DFT results

SiH2Cl on Si-terminated MnP-type RhSi(011) (cell axes b < a < c) pre-covered with 12.6 Si/nm², slab area 1.58 × 10⁻¹⁴ cm² per cell
functional: rev-vdW-DF2
remark: the search may have missed a lower arrangement of the layer
minimum Si-Si bond length between adsorbate and surface: 2.35 angstrom
Si–H bond length in the adsorbate: 1.49 angstrom
Si–Cl bond length in the adsorbate: 2.09 angstrom

a-In–Ga–Zn–O with cation ratio In:Ga:Zn = 3:2:1, O atom (bonded to 1 In, 1 Ga and 1 Zn; 3.85 Å from the defect) at interstitial H (charge -1; as H on metal; nearest metals In at 1.8 Å, In at 2.2 Å, Zn at 2.8 Å, In at 3.2 Å and Ga at 3.4 Å)
functional: HSE06 on r2SCAN geometries
remark: such values missed their lab check; a learned potential made the glass; usually not the lowest form at this charge
¹⁷O NMR quadrupolar coupling parameter C_Q: 3.91 MHz

free-standing fluorite-type CeO2 (Fm-3m) nanosheet with (100) faces and 6 cation layers, 1 O_ads (peroxide)/29 Å² on each face
functional: r2SCAN+rVV10
remark: not checked against measurements
interlayer relaxation between cation layers 1 and 2 relative to the bulk (numbered from the surface, averaged over both faces): 0.3 %
interlayer relaxation between cation layers 2 and 3 relative to the bulk (numbered from the surface, averaged over both faces): 0.3 %
interlayer relaxation between cation layers 3 and 4 relative to the bulk (numbered from the surface, averaged over both faces): 0.1 %

amorphous oxide of In and Zn in the atomic ratio 5:1, O atom (bonded to 3 In and 1 Zn; 2.65 Å from the defect) at an O vacancy (charge +2; the missing O was bonded to 3 In and 1 Zn; nearest metals In at 2.2 Å, In at 2.3 Å, Zn at 2.7 Å, In at 2.7 Å and In at 3.4 Å)
functional: r²SCAN
remark: such values missed their lab check; a learned potential made the glass
¹⁷O NMR quadrupolar coupling parameter C_Q: 1.98 MHz
electric-field-gradient (EFG) asymmetry η: 0.49

pristine Cu2O(111) after adsorption of 9.7 HCl/nm², reaction HCl(g) → HCl(surface, split or whole), periodic surface cell, 1.24 nm² in area
functional: (RPA+rSE)@PBEsol//r2SCAN+rVV10
remark: not checked against measurements; a rebuilt layer, which a real surface needn't reach
ΔEr averaged over coverage from 0 to this value: -1.37 eV

a-In–Ga–Zn–O with cation ratio In:Ga:Zn = 1:3:6, O atom (bonded to 1 Ga and 3 Zn; 3.10 Å from the defect) at an O vacancy (charge +2; the missing O was bonded to 1 Ga and 2 Zn; nearest metals Zn at 2.3 Å, Zn at 2.4 Å, Ga at 2.5 Å, Zn at 2.9 Å and Ga at 3.0 Å)
functional: LAK on r2SCAN geometries
remark: such values missed their lab check; a learned potential made the glass
¹⁷O NMR quadrupolar coupling parameter C_Q: -2.21 MHz

one tantalum atom replacing a host atom 2.0 Å beneath the (111) face of ferromagnetic nickel
functional: RPBE on rescaled rev-vdW-DF2 geometries
remark: the same calculation in rev-vdW-DF2 missed its lab check on pure metals
substitution energy ΔE_sub (Ta source: solid Ta, Ni sink: bulk ferromagnetic Ni): -1.16 eV
ΔE_seg (this site minus the equivalent site at 4.0 Å depth): -0.28 eV

amorphous In-Ga-Zn oxide (In:Ga:Zn = 10:1:1), O atom (bonded to 2 In and 1 Ga; 3.03 Å from the defect) at an O vacancy with one H 3.6 Å away (charge -1; as H on metal; the missing O was bonded to 3 In and 1 Zn; the metals nearest to the vacant site are In at 1.7 Å, In at 2.0 Å, In at 2.3 Å, In at 3.5 Å and In at 3.9 Å)
functional: HSE06 on r2SCAN geometries
remark: such values missed their lab check; a learned potential made the glass; it may ionize in a larger cell; metals trap two of the electrons, and in HSE06 such forms are almost never as stable as charge +1
¹⁷O NMR quadrupolar coupling parameter C_Q: 4.52 MHz